Calculated properties

## InAgNiMg [F-43m]
GGA-PBEsol results
heat of formation: -0.1 eV/atom

## Ag8Au3Cu [C2/m]
MACE-MPA-0 (machine-learned potential) results
heat of formation: 0.0 eV/atom

## CuTaTi2 [P4/mmm]
OFR2 results
remark: doubtful: it includes the strain energy of another functional's geometry
heat of formation: 0.0 eV/atom

## GaCuPdIr [F-43m]
MS0 results
heat of formation: -0.3 eV/atom

## CaZn3Ga [I4mm]
r2SCAN+SOC results
remark: doubtful: it includes the strain energy of another functional's geometry
heat of formation: -0.3 eV/atom

## Zn4S2SeTe [Amm2]
MS-PBEl results
heat of formation: -0.6 eV/atom

## AlLi3P2 [Ibam]
r2SCAN+SOC results
heat of formation: -0.8 eV/atom

## MoZrTi2N4 [P-6m2]
OFR2 results
heat of formation: -1.4 eV/atom

## ScCaSb [P4/nmm]
HSE results
remark: doubtful: it includes the strain energy of another functional's geometry
heat of formation: -0.9 eV/atom

## Hf3CN2 [Immm]
r2SCAN+SOC results
remark: doubtful: it includes the strain energy of another functional's geometry
heat of formation: -1.7 eV/atom

## ZnCs2Cl2F3 [Cmmm]
HSE results
heat of formation: -2.0 eV/atom

## Ir3Ru [P-6m2]
HSE results
remark: doubtful: it includes the strain energy of another functional's geometry
heat of formation: 0.0 eV/atom

## HgMg3O4 [Pmmm]
HSE results
heat of formation: -2.0 eV/atom

## TiAs2O6Br2 [P-3]
HSE06+D3(BJ) results
heat of formation: -1.5 eV/atom

## Rb3CsBr3I [Amm2]
GGA-PBEsol results
heat of formation: -1.8 eV/atom

## Cd2CsBO3Cl2 [R32]
LDA results
heat of formation: -1.8 eV/atom